Within DFT (r2SCAN), NiRu2Ir6 (space group C2/m) is found to have a principal EFG component Vzz at the Ni site of 1.43 ×10²¹ V/m², an asymmetry parameter of the electric field gradient at Ni of 0.17, an abs(CQ) for Ni of 5.61 MHz, a Ni NQR frequency ν_NQR (highest line) of 2.82 MHz, a principal EFG component Vzz at the Ru site of -1.92 ×10²¹ V/m² and an asymmetry parameter of the electric field gradient at Ru of 0.02. Within r2SCAN+rVV10, C10H18CoN2O8 (space group P2_1/c, No. 14) is found to have a volume per atom of 9.0 A^3/atom. CH6N2O3 (space group Pbcn, No. 60) was studied in r2SCAN+rVV10, where its H–N nearest-neighbor distance equals 1.01 Å, its H–O nearest-neighbor distance equals 1.01 Å and its C–O nearest-neighbor distance equals 1.27 Å. Within DFT (r2SCAN), Cd2TlCs2F7 (space group I4/mmm, No. 139) is found to have an average Bader charge of Cs of 0.91 e, an average Bader charge of Tl of 0.89 e, an average Bader charge of Cd of 1.48 e and an average Bader charge of F of -0.81 e. W4V2Nb3 (space group P-3m1, No. 164) was studied in DFT (r2SCAN), where its average Bader charge of Nb equals 0.49 e, its average Bader charge of V equals 0.75 e and its average Bader charge of W equals -0.74 e. Within hybrid DFT (HSE06), AmNaFr2I6 (space group Fm-3m, No. 225) is found to have a calculated minimum direct band gap of 1.80 eV. BaPdSn3 (space group I4mm) was studied in DFT (r2SCAN), where its reflectivity for light of wavelength 450 nm equals 55 %, its reflectivity for light of wavelength 550 nm equals 58 %, its reflectivity for light of wavelength 633 nm equals 55 % and its reflectivity for light of wavelength 650 nm equals 54 %. C10H6Cd2O10 (space group C2/c) was studied in r2SCAN+rVV10, where its average Bader volume of Cd equals 14.3 Å^3, its average Bader volume of H equals 2.9 Å^3, its average Bader volume of C equals 7.7 Å^3 and its average Bader volume of O equals 15.3 Å^3.